Within PET-OMat-S (machine-learned potential), MgAg2SiSe4 (space group I-4, No. 82) is found to have a formation energy per atom of -0.52 eV atom⁻¹.
Within DFT-r2SCAN, Cu2CdSiSSe3 (space group Cm) is found to have a formation energy per atom of -0.52 eV atom⁻¹.
K2BaTa2O7 (space group I4/mmm, No. 139) (fixed K2SrTa2O7 cell) was studied in DFT-PBEsol (remark: without LO-TO splitting), where its highest Γ-point phonon frequency equals 809 1/cm.
Within rMS-RPBEl, PtAu2 (space group C2/m, No. 12) is found to have a near-Fermi-level density of states (DOS, window half-width ≈ 0.2 eV) of 0.543 states/eV per atom.
HgP2 (space group C2/m) was studied in DFT-HSE06 (remark: doubtful: it includes the strain energy of another functional's geometry), where its formation energy per atom equals 0.43 eV atom⁻¹.
Within MACE-MPA-0 (machine-learned potential), Hf2Zr2N3 (space group I4/mmm, No. 139) is found to have a bulk modulus B0 of 220 GPa.
Within DFT-r2SCAN, Cs2K2Mg4SbP3 (space group I4mm, No. 107) is found to have a softest optical mode frequency at q = 0 (negative if unstable) of 45.50 1/cm.
Within DFT (LDA), TiWS2Te2 (space group P-6m2, No. 187) (-2% [11-20] uniaxial strain) is found to have a maximum local spin moment of 0.080 μB.